Simulation summary

[MACE-MPA-0+D3(BJ) (machine-learned potential)] tetragonal TaRu2In [No. 123], substitutional thallium on the indium site (Tl_In), 1/8 substitution: energy of substitution = 1.14 eV
[v2-sregTM] rhombohedral Zr3NbS8 [No. 166], freestanding sheet, layer count 1: near-Fermi-level density of states (DOS, window half-width ≈ 0.2 eV) = 0.440 states/eV per atom
[DFT-PBEsol] tetragonal TaWMo [No. 107]: cell volume per atom = 16.1 Å³ per atom
[DFT (r2SCAN)] tetragonal Zr5Fe4Rh [No. 123]: magnetic moment per atom = 0.32 μ_B/atom
[DFT (LDA)] Ga4As3Bi [C2], Zn substituting for Ga (next to 2 As and 2 Bi), 1 in 24 (remark: doubtful: it includes the strain energy of another functional's geometry): energy of substitution = 0.35 eV
[HSE06+D3(BJ)] monoclinic W3S4Te2 [No. 8]: theoretical VBM–CBM gap = 1.28 eV
[r2SCAN+D3(BJ)] Ga5Al3Se4S4 [P3m1], Sb substituting for S (site 1 of 4), 1 in 12: unit-cell parameter a = 3.700 Å, c-axis lattice parameter = 31.61 Å, doped-site bond distance d_avg, averaged over the 3 nearest neighbours = 2.573 Å, relative change in mean atomic volume = 1.451 %
[DFT-PBEsol] MgNi2In, (10-10)-cut slab, ~11 Å thick, indexed on the ordered crystal's axes, outermost In replaced by Tl: near-Fermi-level density of states (DOS, window half-width ≈ 0.2 eV) = 0.685 states/eV per atom